First-principles data

When a sheet of Sn<sub>2</sub>NiF<sub>6</sub> (space group P-3, no. 147) (layer count 2) is calculated with TASK, the ionisation energy is 6.65 eV. We ran HSE12s on Sn<sub>V</sub> in Cs<sub>2</sub>AgVS<sub>4</sub> (space group Fddd, no. 70) (x_Sn = 16.7%) (remark: doubtful: the k-mesh, or the interpolation on it, may be too coarse) and found that its calculated widest DOS gap near the Fermi level E<sub>F</sub> is 2.405 eV. We ran DFT (PBEsol) on La<sub>2</sub>Ir<sub>2</sub>Ni (space group Immm, no. 71) and found that its Debye temperature Θ<sub>D</sub> from the average sound velocity is 184.7 K. When CaH<sub>4</sub>SeO<sub>6</sub> (space group C2/c, no. 15) is calculated with DFT (PBEsol), the calculated widest DOS gap near the Fermi level E<sub>F</sub> is 3.760 eV and the calculated energy of the lowest unoccupied state relative to the highest occupied state is 3.760 eV. We ran DFT (r2SCAN) on Hf<sub>3</sub>WPd<sub>4</sub>Si<sub>4</sub> (space group Pm, no. 6) and found that its V/N is 15.5 Å³/atom. We ran AM05 on Nb<sub>3</sub>Al<sub>2</sub> (100) (space group P4/mbm, no. 127) (t<sub>film</sub> = 13.9 Å) and found that its calculated band gap is 0.00 eV. We ran DFT (PBEsol) on BaSnS<sub>3</sub> (010) (space group Pnma, no. 62) (t<sub>film</sub> = 5.9 Å) and found that its calculated min. direct gap is 1.762 eV. We ran r2SCAN+rVV10 on Mn substituting for Al in Pt3Al (space group P4/mbm) (1 in 8) (remark: doubtful: it includes the strain energy of another functional's geometry) and found that its substitution energy E<sub>sub</sub> is 1.15 eV. We ran DFT (r2SCAN) on InGa<sub>5</sub>Al<sub>2</sub>P<sub>8</sub> (space group Pm, no. 6) and found that its length of lattice vector a is 6.759 angstrom, its unit-cell edge length b is 3.899 angstrom and its c is 12.94 angstrom. We ran vdW-DF3-opt1 on Ag<sub>2</sub>LiPO<sub>4</sub> (space group I-4, no. 82) and found that its V/N is 12.2 Å³/atom. When Se substituting for S (site 2 of 10) in AgZn3InS5 (space group P1) (1 in 20) is calculated with HSEsol, the calculated widest DOS gap near the Fermi level E<sub>F</sub> is 2.241 eV and the calculated energy of the lowest unoccupied state relative to the highest occupied state is 2.241 eV. We ran PBEsol+SOC on Co<sub>4</sub>Ni<sub>3</sub> (110) (space group Immm, no. 71) (t<sub>film</sub> = 4.0 Å) and found that its net magnetic moment μ is 1.29 μB/atom.